Compound & Method & Remark & Thermochemical reaction threshold ΔE(0 K) [eV] \\
\hline
gas-phase reaction e + AsOF2 → AsF2 + O⁺ + 2e & B2GP-PLYP-D3(BJ)//ωB97X-D3(BJ) & not checked against measurements & 16.83 \\
gas-phase dissociative ionization e⁻ + InCl2(NMe2) → InCl2 + NMe2⁺ + 2 e⁻ & r2SCAN-D4//ωB97X-D3(BJ) & not checked against measurements; a ground state's spin is unsure; the ion is taken intact, though it has a lower isomer & 10.69 \\
gas-phase dissociative electron attachment e⁻ + ZnEtBr → ZnEt + Br⁻ & PBE0-D3(BJ)//ωB97X-D3(BJ) & not checked against measurements & 0.78 \\
the gas-phase dissociative ionization e⁻ + ClO → O + Cl⁺ + 2 e⁻ & r2SCAN-D4//ωB97X-D3(BJ) & not checked against measurements & 15.98 \\